Simulation summary

monoclinic ordered ZnTe0.5Se0.5 (Cm), at 300 kelvin
functional: r2SCAN+rVV10
single-grain lattice thermal conductivity κl (a axis, 100 nm grain): 4.7 W m⁻¹ K⁻¹
single-grain lattice thermal conductivity κl (b axis, 100 nm grain): 5.8 W m⁻¹ K⁻¹
phonon thermal conductivity in the c direction inside one 100 nm grain: 5.1 W m⁻¹ K⁻¹

monoclinic ZrPO4F (C2/c), holes
functional: r2SCAN + spin-orbit coupling
remark: The holes are so heavy that they may hop rather than move in bands, which the calculation assumes
thermoelectric power (TEP) at 300 K with doping of 1e+18 per cubic centimetre: 786 μV/K
thermoelectric power (TEP) at 300 K with doping of 1e+19 per cubic centimetre: 588 μV/K
thermoelectric power (TEP) at 300 K with doping of 1e+20 per cubic centimetre: 390 μV/K
thermoelectric power (TEP) at 300 K with doping of 1e+21 per cubic centimetre: 190 μV/K

beta-B6O
functional: r2SCAN
band center of the strongest IR absorption: 1043 1/cm
IIR of the strongest band: 758 km/mol
total IR intensity: 1966 km/mol
highest polar longitudinal optical phonon frequency: 1152 1/cm

monoclinic Y2MgVO6 (yttrium magnesium vanadium oxide) (P2_1/c)
functional: r2SCAN+U
Y rms displacement from equilibrium along a, ⟨u_a²⟩^(1/2), at 298 K: 0.070 Å
√⟨u_b²⟩ of Y at 298 K: 0.062 Å
u_rms of Y along c at 298 K: 0.069 Å
Mg rms displacement from equilibrium along a, ⟨u_a²⟩^(1/2), at 298 K: 0.066 Å
√⟨u_b²⟩ of Mg at 298 K: 0.066 Å
u_rms of Mg along c at 298 K: 0.063 Å

hexagonal ZrSrSi3O9 (P-6c2)
functional: r2SCAN
u_rms of Sr along c at 298 K: 0.117 Å
rms vibrational amplitude of strontium in a direction perpendicular to c at 298 K: 0.097 Å
u_rms of Zr along c at 298 K: 0.062 Å
rms vibrational amplitude of zirconium in a direction perpendicular to c at 298 K: 0.072 Å
u_rms of Si along c at 298 K: 0.070 Å
rms vibrational amplitude of silicon in a direction perpendicular to c at 298 K: 0.067 Å

orthorhombic CsSmCdSe3 (cesium samarium cadmium selenide) (Cmcm)
functional: r2SCAN+rVV10 and r2SCAN
Frohlich coupling strength for holes: 2.48
hole polaron stabilization energy: 51 meV
hole polaron effective mass: 1.3 mₑ
effective LO phonon energy ħω_LO: 20 meV

γ-AlBaF5
functional: r2SCAN
remark: signs depend on the cell's orientation
electronic contribution to the electro-optic coefficient r12: 0.14 pm/V
electronic contribution to the electro-optic coefficient r61: 0.15 pm/V
electronic contribution to the electro-optic coefficient r32: -0.12 pm/V
electronic contribution to the electro-optic coefficient r22: -0.33 pm/V
electronic contribution to the electro-optic coefficient r43: -0.12 pm/V
electronic contribution to the electro-optic coefficient r63: -0.02 pm/V

monoclinic NiPdSi2 (nickel palladium silicide) (P2_1/m), Pd 3d5/2 core level
functional: HSE06
core-level binding energy referenced to the Fermi level: 335.51 eV

tetragonal RuSbO4 (I4_1md), at 300 kelvin
functional: r2SCAN
wavenumber below which vibrational modes carry 50% of the heat current: 97 1/cm
wavenumber below which vibrational modes carry 90% of the heat current: 213 1/cm

YMn2O5 (Pbam), at 600 K
functional: r2SCAN+U
wavenumber below which vibrational modes carry 50% of the heat current: 80 1/cm
wavenumber below which vibrational modes carry 90% of the heat current: 217 1/cm

chloromagnesite (MgCl2)
functional: HSE06
optical dielectric constant: 2.75
index of refraction: 1.66
birefringence Δn: 0.069
reflectance R (hν < Eg): 0.061
electronic polarisability: 5.84 Å³ per formula unit
experiment: refractive index = 1.59 (298 K)

BeAs2 (C2/c), electrons
functional: r2SCAN + spin-orbit coupling
remark: The undoped crystal's own electrons and holes change the coefficient by 10 μV/K or more up to 10¹⁸ per cm³ at 600 K and up to 10¹⁹ at 900 K, and the second set's often at heavier doping and lower temperature too. Those values hang on the gap, and on giving electrons and holes the same relaxation time. r2SCAN usually makes a gap too narrow. HSE06 gives these bands a gap of 0.92 eV
thermoelectric power (TEP) at 900 K with doping of 1e+18 per cubic centimetre: -62 μV/K
thermoelectric power (TEP) at 900 K with doping of 1e+19 per cubic centimetre: -387 μV/K
thermoelectric power (TEP) at 900 K with doping of 1e+20 per cubic centimetre: -282 μV/K
thermoelectric power (TEP) at 900 K with doping of 1e+21 per cubic centimetre: -114 μV/K